monoclinic hafnium(IV) oxide [P2₁/c, No. 14], nearest-neighbor Hᵢ–Hᵢ pair, μ_tot(q = 0) = 0 μB, μ_tot(q = -1) = 1 μB by HSE06 (remark: one charge is never the lowest (negative U); one vibration describes it poorly; from an extrapolated curve; such barriers missed their lab check, and real ones can be far lower) → classical thermal barrier for electron capture from the 1D configuration-coordinate model, starting charge state 0 0.54 eV, Marcus-theory energy barrier to electron capture, initial charge 0 0.26 eV